First-principles data

Formula; Space group; Case; Method; Remark; Result
gaseous Sc(iPr)Cl2; -; -; PBE0-D3(BJ); -; "Sc-C bond length (central atom to ligand) 2.122 Å; Sc-Cl bond length (central atom to ligand) 2.305 Å; IAO partial charge of the central Sc atom 1.29 e; Bader charge of the central Sc atom 1.91 e"
O-precovered Mo(110) (10.7 O per nm²) with adsorbed CHC; -; simulation cell of 1.12 nm² in the surface plane; rev-vdW-DF2; "this method missed its lab check on clean surfaces; the layer has a lower arrangement that the search missed"; "formation energy ΔEf with respect to gaseous CH₄ and H₂ 2.16 eV; adsorption energy relative to that on the clean surface (positive = destabilized) 1.11 eV"
bond scission in adsorbed C₂H₄ to give 2 CH₂* on the Si/Ti-terminated surface of Ti₅Si₃(0001); -; -; RPBE//rev-vdW-DF2; "its magnetic state may differ from rev-vdW-DF2's; the program warned about an electronic state"; "transition-state energy relative to the adsorbed reactant 1.36 eV; transition-state energy relative to the gas-phase reactant 0.29 eV"
the gas-phase dissociative electron attachment e⁻ + Te(NH2)(NEtMe) → Te(NH2)⁻ + NEtMe; -; -; CCSD(T)//ωB97X-D3(BJ); not checked against measurements; thermodynamic threshold (T = 0 K) 0.31 eV
Si adatom on Si/Ti-terminated C54 TiSi2(100); -; ideal cut, with a the shortest axis and c the longest; r2SCAN; "this method missed its lab check on pure metals' adatoms; a lower path may exist; this ideal face wouldn't be stable in equilibrium; the path runs obliquely to this direction"; "migration energy along [01̄1] 1.35 eV; diffusion barrier Em perpendicular to [01̄1] 1.35 eV"
Al₃Sc (scandium trialuminide); Pm3̄m; CTB on (111), ε∥ = +2% (biaxial, in-plane, tension positive); LDA on r²SCAN geometries; not checked against measurements; planar fault energy 56.4 mJ/m²
baddeleyite-type hafnium oxide; -; Ni(Hf) defect, charge +2, spin 1, about C1 symmetry, nucleus: O with 3 Hf at 2.14 to 2.20 Å, 2.58 Å from the atom with the most spin; PBEsol on HSE06 geometries; a lower, rearranged state exists; "isotropic hyperfine parameter a for ¹⁷O -12.6 MHz; b(¹⁷O) in A∥ = a + 2b -41.8 MHz; ¹⁷O nuclear quadrupole coupling e²Qq/h -7.48 MHz; net spin within the atom's Voronoi cell 0.538 electrons"
polar Pca2₁ phase of Hf₀.₅Zr₀.₅O₂ with 6.25 cat.% Sc and compensating vacancies on 1.56% of O sites; -; (001) film, +3% epitaxial strain, one Hf₁₅Zr₁₅Sc₂O₆₃ SQS supercell; r2SCAN; not checked against measurements; calculated energy gap (counting any defect levels) 4.0 eV
4H-silicon carbide; -; V(C)-Mg(Si) associate, 4H polytype, charge +1, spin 1/2, on the hexagonal site of Si and the quasi-cubic site of C, about C1 symmetry, nucleus: Mg with 3 C at 2.08 to 2.21 Å, part of the defect, 2.21 Å from the atom with the most spin; DD-PBE0 on HSE06 geometries; -; "²⁵Mg quadrupolar coupling constant CQ -18.0 MHz; net spin within the atom's Voronoi cell 0.054 electrons"
4-layer WSe₂ slab with the stacking sequence AbA BcB CbC BaB; -; bottom-up stacking notation, uppercase anions; LDA; not checked against measurements; "vacuum-aligned VBM (upper-side vacuum) -5.147 eV; CB edge position vs. top vacuum level -4.147 eV"
amorphous Ta₂O₅ with 4.7×10¹⁴ OH/cm²; -; "reaction Ru(tmm)(CO)3 → Ru(tmm)(CO)2* + CO (Ru(tmm)(CO)3 = tricarbonyl(trimethylenemethane)ruthenium) at a full inhibitor layer of trimethoxy(propyl)silane (bound by Si(nPr)(OMe)3 + H* → SiC5H13O2* + CH4O; 1.6 per nm²), less one molecule per cell,, cell footprint 1.27 nm², gas pressure set to 10 Pa"; transition-state theory on rev-vdW-DF2//r²SCAN+rVV10; "not checked against measurements; an unconfirmed saddle; one patch of a glass that a learned potential made; the slab has a lower form; with estimated vibrations"; "log₁₀ of the net reaction rate per surface site (s⁻¹) at 150 °C, side reactions ignored -13.8; log₁₀ of the net reaction rate per surface site (s⁻¹) at 250 °C, side reactions ignored -11.3; log₁₀ of the net reaction rate per surface site (s⁻¹) at 350 °C, side reactions ignored -9.6"
W (tungsten); Im3̄m; Co(W) defect; r2SCAN; -; "partial charge on cobalt from Bader analysis -0.10 e; Co magnetic moment 1.88 μB; relaxation volume -3.3 Å³; d_min(Co-W) 2.74 Å"
the reaction Ti(N(CH3)2)2NCl* → Ti(N(CH3)2)2Cl* + N* on N/Ti-terminated TiN(100); -; -; harmonic transition-state theory on r²SCAN+rVV10//rev-vdW-DF2; the same calculation in rev-vdW-DF2 missed its lab check on barriers; "decadic logarithm of the forward rate coefficient in s⁻¹ at 200 °C -20.4; decadic logarithm of the forward rate coefficient in s⁻¹ at 300 °C -14.5; decadic logarithm of the forward rate coefficient in s⁻¹ at 400 °C -10.3; log10(k_rev/s⁻¹) at 300 °C, per site at unit coverages 11.0"
aqueous cleavage of the Si-O bond of SiF3-OH by OH⁻; -; 3 additional explicit water molecules, 1 M etchant, associative mechanism; r²SCAN-D4/SMD//B3LYP-D4; this method missed its lab check; "ΔG(INT3, adduct) vs. separated reactants at 25 °C -37.5 kJ/mol; free energy of the Si–O bond-breaking transition state TS4 relative to the isolated reactants at 25 °C -35.3 kJ/mol; G(product complex) − G(separated reactants) at 25 °C -72.0 kJ/mol"
the gas-phase dissociation SOF⁺ → SF⁺ + O; -; -; ωB97M-V//ωB97X-D3(BJ); not checked against measurements; reaction energy for dissociation at 0 K 5.77 eV
bare, unpassivated (0001) surface of the α polymorph of Al₂O₃; -; "C atom (bonded to H, 2 C and Co; one of 5 alike) of intact adsorbed CoCp(CO)2, adsorption density 0.73 nm⁻²"; PBEsol ΔSCF on r²SCAN+rVV10 geometries; its lab check passed, but had no case like this; C 1s BE (vs. E_vac of the adsorbate-free surface, one-point calibration to experiment) 290.96 eV
commensurately strained Al₀.₂₅Ga₀.₇₅N on (0001) GaN; -; "Ga atom (bonded to 1 H at 1.83 Å and 4 N at 1.99 to 2.04 Å; bonded to the added H; 6.1 Å into the Al0.25Ga0.75N from the interface at the N face (000-1) of GaN) at interstitial H (charge -1; 5.4 Å into the Al0.25Ga0.75N from the interface at the N face (000-1) of GaN) in a stack"; PBEsol ΔSCF on HSE06 geometries; "atoms' shifts narrowly missed their lab check; one small model of the interface; the alloy is an ordered stand-in"; "ΔEB(Ga 2p) relative to the same atom in the defect-free system -0.68 eV; initial-state contribution to the Ga 2p core-level shift relative to the same atom without the defect -0.64 eV; ΔEB^final(Ga 2p), screening term only, vs. the same atom without the defect -0.04 eV"
bare Ru(0001); -; one impact of a neutral 5 eV F atom, incident along the normal, aimed at a point 0.1 Å from the highest Ru atom, on a line that passes 0.10 Å from Ru at the top and 1.48 Å from Ru 2.0 Å below the top, slab at 0 K, at the moment of the greatest force on the projectile; RPBE on r²SCAN geometries; "not checked against measurements; one trajectory, not a mean"; potential energy change ΔE_pot from the resting slab and far-off projectile 4.33 eV
gas-phase dissociation SnMe3(tBu) → SnMe2(tBu) + CH3; -; -; ωB97M-V//ωB97X-D3(BJ); not checked against measurements; bond dissociation energy at 0 K 2.98 eV
gas-phase reaction Ti(NHEt)(NMe2)3 → Ti(NH2)(NMe2)3 + C2H4; -; -; transition-state theory on r²SCAN-D4//PBE0-D3(BJ); not checked against measurements; "log10 k_uni (s⁻¹) in the high-pressure limit at 200 °C -15.7; log10 k_uni (s⁻¹) in the high-pressure limit at 300 °C -10.6; log10 k_uni (s⁻¹) in the high-pressure limit at 400 °C -7.1"
MgF2(110); -; reaction Mg* + F* + CH3OH(g) → Mg(OCH3)* + HF(g) at a top Mg atom (originally bonded to 5 F), 1.58 nm² cell; ωB97M-V//r²SCAN+rVV10; not checked against measurements; reaction energy ΔE for taking up the ligand 0.61 eV
non-crystalline In–Ga–Zn oxide with [In]:[Ga]:[Zn] = 3:1:2; -; "Zn atom (bonded to 4 O; to 5 O without the defect; 3.05 Å from the defect) at an O vacancy holding one H (charge +1; as H on metal; the missing O was bonded to 2 In and 2 Zn; nearest metals Zn at 1.9 Å, In at 2.1 Å, In at 2.9 Å, Zn at 3.1 Å and Ga at 3.1 Å)"; LAK on r²SCAN geometries; "such values missed their lab check; a learned potential made the glass"; ⁶⁷Zn quadrupolar coupling constant C_Q 33.2 MHz
reaction [RhCl(CO)2]2(g) → 2 Rh(s) + 2 C(s) + 2 CO2(g) + Cl2(g); -; -; r²SCAN+rVV10//rev-vdW-DF2; this method missed its lab check, putting depositions too far uphill; "ΔE_elec of reaction 0.11 eV; Gibbs free energy change at 200 °C for gaseous reactants and products each at 1 bar -0.77 eV; Gibbs free energy change at 300 °C for gaseous reactants and products each at 1 bar -0.95 eV; Gibbs free energy change at 400 °C for gaseous reactants and products each at 1 bar -1.11 eV"
NiAl; Pm-3m; under a constant hydrostatic pressure of 4 GPa, in tension along [100], other stresses relaxed, stress and strain counted from the hydrostatic state; r2SCAN; past the first instability in r2SCAN; "bond length d of the most stretched Ni–Ni pair at a tensile strain of 55% 4.402 Å; bond length d of the most stretched Ni–Ni pair at a tensile strain of 57.5% 4.473 Å; bond length d of the most stretched Ni–Ni pair at a tensile strain of 60% 4.544 Å; bond length d of the most stretched Ni–Ni pair at a tensile strain of 62.5% 4.615 Å; bond length d of the most stretched Ni–Ni pair at a tensile strain of 65% 4.686 Å; bond length d of the most stretched Ni–Ni pair at a tensile strain of 67.5% 4.757 Å"